DFT results

Compound & Symmetry & Case & Theory & Remark & Conduction-band effective mass [m_e] \\
\hline
Ag2YInTe4 & I-4 & - & DFT-r2SCAN & doubtful & 0.25 \\
NaScHf2O6 & I-42m & under 16 GPa & optB88-vdW & doubtful & 4.13 \\
thortveitite-type zinc pyrovanadate & - & under 12 GPa & DFT-PBE & - & 1.35 \\
Pb6SeS5 & C2/m & +1.5% biaxial strain in the (010) plane & GLLB-SC & - & 0.20 \\
W2SSe3 & - & sheet, +3% uniaxial strain in its plane, at right angles to a shortest lattice vector, other dimensions held & GFN1-xTB (tight binding) & - & 0.43 \\
PbAs2S4 & Pnma & at 8 GPa & DFT-PBE & - & 0.27 \\
KCu3O2 & R-3m & - & r²SCAN+D4 & - & 1.17 \\
BaAl2HfO6 & P4/mmm & - & DFT-r2SCAN & - & 0.58 \\
ordered Hf0.5Ti0.5O2 & C2/m & biaxially strained by -1.6% in the (001) plane & DFT-PBEsol & - & 0.81 \\
ScIn2AlO6 & Cm & -1% uniaxial strain along [100] & DFT-PBE & - & 0.31 \\
ordered In0.625Ga0.375Te0.375Se0.625 & Cm & -2% axial strain in the [010] direction & PBE+D3(BJ) & doubtful: the gap is so narrow that the bands may be inverted & 0.07 \\
sodium monoxide & Pn-3m & lattice fixed to that of Ag2O & DFT-r2SCAN & - & 0.30 \\
Li6ZnCl8 & Fm-3m & - & DFT-PBEsol & - & 0.48 \\
ordered Rb0.5Li0.5SrCl3 & P4/mmm & under 3 GPa & PW91 & - & 0.56 \\
Pb2SSe & P4/nmm & +1.5% biaxial strain in the (001) plane, other dimensions held & DFT-PBEsol & doubtful: the gap is so narrow that the bands may be inverted & 0.12 \\
SnGe3Se4 & Pm & - & LAK & - & 0.24 \\